First-principles data

Formula & Symmetry & Theory & Conduction-band effective mass [m_e] \\
\hline
K$_{2}$AgPu$_{3}$O$_{12}$ & C2/m & r2SCAN meta-GGA & 2.20 \\
Na$_{5}$TaS$_{4}$Cl$_{2}$ & Amm2 & r²SCAN+rVV10 & 1.60 \\
Ca$_{3}$CoRhO$_{6}$ & P$\bar{1}$ & r²SCAN+U & 21.00 \\
BaNiNpS$_{3}$ & Cmcm & r2SCAN meta-GGA & 0.66 \\
K2SnSeS & P21/m & r²SCAN+rVV10 & 0.47 \\
Li3Ag(NO3)4 & R32 & r2SCAN meta-GGA & 2.70 \\
AgGa$_{5}$Se$_{8}$ & P$\bar{4}$2m & r²SCAN+rVV10 & 0.17 \\
Hg$_{3}$Se$_{2}$Br$_{2}$ & C2/m & r²SCAN+rVV10 & 0.27 \\
RbPuGe$_{2}$Cl$_{8}$ & P$\bar{1}$ & r²SCAN+rVV10 & 27.00 \\
NaCaBeSi$_{2}$O$_{6}$F & P2$_{1}$2$_{1}$2$_{1}$ & r2SCAN meta-GGA & 0.51 \\
Pb2Se5 & P1 & r²SCAN+rVV10 & 0.32 \\
AgAs$_{3}$S$_{5}$ & C2/m & r2SCAN meta-GGA & 0.26 \\
Cs$_{3}$K$_{2}$AuSb$_{2}$ & R$\bar{3}$m & r²SCAN+rVV10 & 0.58 \\
Mg(ClO$_{3}$)$_{2}$·6H$_{2}$O & P2$_{1}$/c & r²SCAN+rVV10 & 4.30 \\
Tl$_{6}$TaVS$_{8}$ & P$\bar{4}$3m & r²SCAN+rVV10 & 2.10 \\
CsAuSiSe$_{3}$ & C2/m & r²SCAN+rVV10 & 0.49 \\